DFT results

SiO<sub>2</sub>/4H-SiC stack with (0001) and (000-1) interfaces, Si atom (bonded to 3 C at 1.84 to 1.85 Å; 2.2 Å from the defect's centre; 1.2 Å into the 4H-SiC from the interface at the Si face (0001) of 4H-SiC) at an O vacancy with added F (charge 0; spin moment 1 μB; 1.0 Å into the amorphous SiO2 from the interface at the Si face (0001) of 4H-SiC) in a stack; PBEsol ΔSCF on HSE06 geometries (remark: atoms' shifts narrowly missed their lab check; one small model of the interface; the mean of any spin-split line; the frozen core made Si's shifts 12% too large in test molecules); Si 2p core-level shift relative to the mean binding energy inside defect-free 4H-SiC: -0.05 eV
Si2N2O (space group Cmc21), B on Si's site next to C on N's site, charge 0, atom: Si with 1 O at 1.62 Å, 2 N at 1.71 to 1.72 Å and 1 C at 1.87 Å, 1.9 Å from the defect; PBEsol ΔSCF on r2SCAN geometries (remark: such values missed their lab check; the frozen core may make Si's shifts 10 to 20% too large; less sure, as charge may have moved towards the hole); Si 2p core-level binding energy shift from the defect-free crystal: -0.36 eV
pseudomorphic Si<sub>0.5</sub>Ge<sub>0.5</sub>/Si(001), Si atom (bonded to 4 Si at 2.34 to 2.36 Å; 3.9 Å from the defect's centre; 3.4 Å into the Si from the interface) at a Si vacancy (charge 0; 3.4 Å into the Si from the interface) in a stack; r2SCAN ΔSCF on HSE06 geometries (remark: atoms' shifts narrowly missed their lab check; one small model of the interface; the frozen core made Si's shifts 12% too large in test molecules; includes this model's interface dipole); Si 2p BE shift (reference: mean line position inside defect-free Si<sub>0.5</sub>Ge<sub>0.5</sub>): -0.19 eV
HfO2/SiO2 on Si(001), Si atom (bonded to 3 O at 1.66 to 1.84 Å and 1 Hf at 2.80 Å; 1.3 Å from the defect's centre; 0.7 Å into the amorphous SiO2 from the SiO2/HfO2 interface nearest the channel's upper face) at an O vacancy (charge 0; 0.1 Å into the amorphous HfO2 from the SiO2/HfO2 interface nearest the channel's upper face) in a stack; HSE06 ΔSCF (remark: atoms' shifts narrowly missed their lab check; one small model of the interface; includes a wider rearrangement of the stack; atoms move off their sites; the frozen core made Si's shifts 12% too large in test molecules; includes this model's interface dipole); Si 2p BE shift (zero at the mean line inside defect-free Si): 2.68 eV
Si3N4 on the polar faces of Al0.25Ga0.75N, Si atom (bonded to 3 N at 1.79 to 1.86 Å and 1 Ga at 2.47 Å; 1.6 Å from the defect's centre; 0.8 Å into the amorphous Si3N4 from the interface at the N face (000-1) of Al0.25Ga0.75N) at an N vacancy (charge -1; 0.8 Å into the Al0.25Ga0.75N from the interface at the N face (000-1) of Al0.25Ga0.75N) in a stack; PBEsol ΔSCF on HSE06 geometries (remark: atoms' shifts narrowly missed their lab check; one small model of the interface; the frozen core made Si's shifts 12% too large in test molecules); XPS binding-energy shift of Si 2p from the same atom's defect-free value: -0.98 eV; initial-state part of the defect-induced Si 2p BE shift (same atom, with vs. without the defect): -0.44 eV; core-hole screening contribution to the Si 2p shift with respect to the same atom in the absence of the defect: -0.54 eV
SiO<sub>2</sub>/Si(110) interface, Si atom (bonded to 3 O at 1.62 to 1.64 Å and 1 Si at 2.54 Å; 1.4 Å from the defect's centre; 2.2 Å into the amorphous SiO2 from the interface) at an O vacancy (charge 0; 0.9 Å into the amorphous SiO2 from the interface) in a stack; HSE06 ΔSCF (remark: atoms' shifts narrowly missed their lab check; one small model of the interface; the frozen core made Si's shifts 12% too large in test molecules); XPS binding-energy shift of Si 2p from the same atom's defect-free value: -0.76 eV